DFT results

| crystal | space group | case | functional | remark | result |
|---|---|---|---|---|---|
| substitutional Co–V_Ru pair diffusion along the Σ3 (111)[1-10] symmetric tilt grain boundary in CsCl-type RuAl | - | - | r²SCAN | not checked against measurements | migration barrier Em, [1-10] direction 2.21 eV; migration barrier Em, [11-2] direction 2.21 eV; lowest-direction migration energy relative to bulk -0.01 eV; migration barrier in the easiest direction minus the bulk's, plus the segregation energy -0.80 eV |
| Ti3SiC2 | P6_3/mmc, No. 194 | vacancy-assisted beryllium migration, on Si's site, paired with a vacancy of Si | r²SCAN | not checked against measurements; activation energies built on it missed their lab check | migration barrier within the (001) plane 0.78 eV; highest saddle-point energy for solute jumps, relative to the most stable solute–vacancy pair 0.78 eV |
| TiB2 | P6/mmm, No. 191 | vacancy-assisted rhenium migration, on Ti's site, paired with a vacancy of Ti | optB86b-vdW on r2SCAN geometries | not checked against measurements; activation energies built on it missed their lab check | migration barrier within the (001) plane 6.92 eV; upper bound on the barrier to 3D long-range migration, Em 8.96 eV; highest saddle-point energy for solute jumps, relative to the most stable solute–vacancy pair 6.92 eV |
| NbAl3 | I4/mmm, No. 139 | vacancy-assisted palladium migration, on Al's site, paired with a vacancy of Al | RPBE on r2SCAN geometries | not checked against measurements; activation energies built on it missed their lab check | migration barrier within the (001) plane 1.81 eV; upper bound on the barrier to 3D long-range migration, Em 1.89 eV; highest saddle-point energy for solute jumps, relative to the most stable solute–vacancy pair 1.81 eV |
| TaB2 | P6/mmm, No. 191 | Ge_i migration | r²SCAN | not checked against measurements; the ideal crystal is unstable in this method | migration barrier within the (001) plane 3.03 eV; upper bound on the barrier to 3D long-range migration, Em 3.99 eV; formation energy of the highest transition state for Ge migration, referenced to bulk Ge 12.89 eV; true interstitial energy above the ground-state configuration on a host lattice site 3.38 eV; Em for the direct interstitial mechanism, solute never residing on a host site 0.49 eV |
| Mo3Si | Pm-3n, No. 223 | Cd_i migration | RPBE on r2SCAN geometries | not checked against measurements; a lower path may be missing | activation energy for migration in three dimensions 2.01 eV; formation energy of the highest transition state for Cd migration, referenced to bulk Cd 9.89 eV |
| MoP | P-6m2 | Pd migration by the interstitial mechanism | RPBE on r2SCAN geometries | not checked against measurements | activation energy for migration in the [001] direction 1.77 eV; activation energy for migration in three dimensions 1.77 eV; formation energy of the highest transition state for Pd migration, referenced to bulk Pd 6.70 eV |
| IrSi | Pnma | Ni migration by the vacancy mechanism, on Si's site, paired with a vacancy of Si, axes b < a < c | RPBE on r2SCAN geometries | not checked against measurements; an upper bound; activation energies built on it missed their lab check | activation energy for migration in the [010] direction 0.52 eV; upper bound on the barrier to 3D long-range migration, Em 1.51 eV; highest saddle-point energy for solute jumps, relative to the most stable solute–vacancy pair 0.31 eV |
| Hf | P63/mmc | Au migration by the vacancy mechanism, on Hf's site, paired with a vacancy of Hf | PBEsol on r2SCAN geometries | not checked against measurements | migration barrier within the (001) plane 0.83 eV; upper bound on the barrier to 3D long-range migration, Em 1.02 eV; highest saddle-point energy for solute jumps, relative to the most stable solute–vacancy pair 0.83 eV; vacancy–solute binding energy, positive for attraction 0.10 eV |
| V2N | P-31m | Ag migration by the vacancy mechanism, on V's site, paired with a vacancy of V | r²SCAN | not checked against measurements; activation energies built on it missed their lab check | activation energy for migration in three dimensions 2.88 eV; highest saddle-point energy for solute jumps, relative to the most stable solute–vacancy pair 1.40 eV |
| diffusion of the interstitial O along the coincidence interface of tetragonal MoSi2(110) with β-Si3N4(0001) | - | matched at 3:1 surface cells, rotated by 29.9°, Si3N4 strained by 3.1% and 2.8% | PBEsol | the same calculation in r2SCAN missed its lab check; an idealized interface; some host atoms leave their sites in the lowest form | migration barrier Em, [-111] direction 1.33 eV; in-plane hopping barrier perpendicular to [-111] 1.33 eV; lowest-direction migration energy relative to bulk 0.46 eV; migration barrier in the easiest direction minus the bulk's, plus the segregation energy -3.06 eV |
| bixbyite Sc2O3 | - | scandium-vacancy-assisted migration of scandium-site zirconium, path: the lowest for long-range travel, charge -2 | HSE06 | not checked against measurements | activation barrier for hopping 3.08 eV |
| Ti2CN | I41/amd | Re migration by the vacancy mechanism, an ordered alloy, on Ti's site, paired with a vacancy of Ti | RPBE on r2SCAN geometries | not checked against measurements; activation energies built on it missed their lab check | activation energy for migration in the [100] direction 4.16 eV; upper bound on the barrier to 3D long-range migration, Em 4.63 eV; highest saddle-point energy for solute jumps, relative to the most stable solute–vacancy pair 4.16 eV |
| RhSi | Pnma, No. 62 | vacancy-assisted manganese migration, on Rh's site, paired with a vacancy of Rh, axes b < a < c | PBEsol on r2SCAN geometries | not checked against measurements; an upper bound; activation energies built on it missed their lab check | activation energy for migration in the [010] direction 2.85 eV; upper-bound migration barrier for diffusion in the (001) plane 2.98 eV; upper bound on the barrier to 3D long-range migration, Em 3.69 eV; highest saddle-point energy for solute jumps, relative to the most stable solute–vacancy pair 2.44 eV |
| NiSi2 | Fm-3m, No. 225 | vacancy-assisted cadmium migration, on Si's site, paired with a vacancy of Si | optB86b-vdW on r2SCAN geometries | not checked against measurements; an upper bound; activation energies built on it missed their lab check | activation energy for migration in three dimensions 1.03 eV; highest saddle-point energy for solute jumps, relative to the most stable solute–vacancy pair 0.39 eV |
| diffusion of the pair of substitutional Cl and a vacancy on Rh sites in bulk CsCl-type RhAl | - | - | PBEsol | not checked against measurements | barrier to migration 3.71 eV |
| RuSi | Pm-3m, No. 221 | vacancy-assisted gallium migration, on Ru's site, paired with a vacancy of Ru | PBEsol on r2SCAN geometries | not checked against measurements; activation energies built on it missed their lab check | activation energy for migration in three dimensions 3.69 eV; highest saddle-point energy for solute jumps, relative to the most stable solute–vacancy pair 3.69 eV |
| WSi2 | I4/mmm | Nb migration by the vacancy mechanism, on W's site, paired with a vacancy of W | optB86b-vdW on r2SCAN geometries | not checked against measurements; a structure wasn't relaxed in its final electronic state; an upper bound; activation energies built on it missed their lab check | migration barrier within the (001) plane 6.56 eV; upper bound on the barrier to 3D long-range migration, Em 9.40 eV; highest saddle-point energy for solute jumps, relative to the most stable solute–vacancy pair 6.02 eV |
| diffusion of the pair of substitutional Sn and a vacancy on Ni sites along the Σ3 (111)[1-10] symmetric tilt grain boundary in CsCl-type NiAl | - | - | PBEsol | not checked against measurements; a path might leave an antisite behind; a lower path may exist | migration barrier Em, [1-10] direction 2.84 eV; migration barrier Em, [11-2] direction 2.84 eV |
| RuTi | Pm-3m | Cr migration by the vacancy mechanism, on Ru's site, paired with a vacancy of Ru | r²SCAN | not checked against measurements; an upper bound; activation energies built on it missed their lab check | activation energy for migration in three dimensions 4.17 eV; highest saddle-point energy for solute jumps, relative to the most stable solute–vacancy pair 2.98 eV |
| sinoite (Si2N2O) | - | Fe_i migration, path: the lowest for long-range travel along one line, charge +2 | HSE06 | not checked against measurements | activation barrier for hopping 0.59 eV; migration volume (positive if pressure raises the barrier) 9.6 Å3 |
| Si vacancy on Ru/Si-terminated Pnma Ru2Si(100) | - | ideal cut, lowest-energy termination | PBEsol | the same calculation in r2SCAN missed its lab check on pure metals' adatoms; its lowest form is Ru vacancy plus Ru on Si's site; a lower path may exist; a lower form of the defect may exist; may depend on the cell's size; may not be converged with the cell's size; this ideal face wouldn't be stable in equilibrium | hopping barrier along [010] 1.89 eV; sum of formation and migration energies for diffusion along [010], stoichiometric composition at 300 °C 3.23 eV; barrier height for diffusion in the [010] direction (lowest metastable state on the path taken as zero) 1.61 eV |
| diffusion of the interstitial H along the coincidence interface of tetragonal MoSi2(110) with Ti-terminated TiN(111) | - | matched at 4:9 surface cells, rotated by 0.1°, TiN strained by 0.9% and 0.6% | r²SCAN | this method missed its lab check; an idealized interface | migration barrier Em, [-111] direction 1.06 eV; in-plane hopping barrier perpendicular to [-111] 1.06 eV; lowest-direction migration energy relative to bulk 0.70 eV; migration barrier in the easiest direction minus the bulk's, plus the segregation energy -0.65 eV |
| TiSi | Pnma, No. 62 | vacancy-assisted zirconium migration, on Ti's site, paired with a vacancy of Ti, axes b < c < a | optB86b-vdW on r2SCAN geometries | not checked against measurements; activation energies built on it missed their lab check | activation energy for migration in the [010] direction 3.41 eV; upper bound on the barrier to 3D long-range migration, Em 3.89 eV; highest saddle-point energy for solute jumps, relative to the most stable solute–vacancy pair 3.13 eV |